{"compound": "Y4HfZrP6", "space_group": "Cmmm", "method": "rSCAN", "remark": "doubtful: it includes the strain energy of another functional's geometry", "E_mix (ref. Y2ZrP3 and Y2HfP3, both I4/mmm) [meV atom⁻¹]": -0.123}